DFT results

Crystal	Symmetry	System	Theory	Ideal tensile strength in the [001] direction [GPa]	ε at σ$_{max}$ in tension [%]
HfN	R-3m	along: 0 0 1	r2SCAN	69.8	24
infinite-layer NdNiO$_2$	-	along: 0 0 1	r2SCAN	38.1	28
ScMo2N3	P63/mmc	along: 0 0 1	r2SCAN	46.9	20
V$_3$W$_2$B$_4$C$_3$	P-6m2	along: 0 0 1	r2SCAN	62.2	19
LaCuO2	P4/mmm	along: 0 0 1	r2SCAN	38.5	40
NiAl$_2$GeO$_6$	R3	along: 0 0 1	r2SCAN+U	38.1	14
Ni$_2$SiO$_4$	P6$_3$mc	along: 0 0 1	r2SCAN+U	36.3	16